DFT results

Formula & Symmetry & Method & Effective mass of electrons [m₀] \\
\hline
monoclinic SbAl5P3As3 & Cm, #8 & DFT-PBE & 0.45 \\